Calculated properties

## Bi2AuK2Rb3 (R-3m), neutral Au vacancy, 32 atoms/cell
HSE results
mean outward shift of the defect site's first shell of neighbours: -0.194 Å
largest shift of a host atom: 0.194 Å

## Cd4SSe3 (Pmm2), As substituting for S, 1 in 4
r²SCAN results
lattice constant a: 4.308 Å
lattice constant b: 8.600 Å
lattice constant c: 6.070 Å
mean distance from the doped site to its 4 nearest neighbours: 2.588 Å
change in volume per atom: 0.630 %

## GaIrY (001) (Pnma), t_film = 15.4 Å
PET-OMat-S (machine-learned potential) results
surface energy: 1.31 J/m2

## Al5NiPd4 (110) (P4/mmm), t_film = 8.5 Å
GGA-PBEsol results
surface energy: 1.45 J/m2

## chalcopyrite silver aluminum telluride, Ta at the Al position, 1 of 8 replaced
GGA-PBEsol results
substitution energy: 2.75 eV

## Na3H2I, (100) film, about 9 Å thick (on the ordered crystal's own axes), with Rb for the outermost Na
HSE results
calculated band gap: 3.60 eV

## VNi4Si3 (P4/mmm)
PBEsol+DMFT results
largest lasting moment of a d shell in the paramagnet: 0.730 μB
largest instantaneous moment of a d shell: 1.994 μB
mass enhancement of the quasiparticles: 1.482

## Pt3CoPd4Fe (Cm)
HSE results
density of states within about 0.4 eV of the Fermi level: 0.423 states/eV per atom
spin polarisation near the Fermi level: -37.77 %
largest spin moment on one atom: 3.759 μB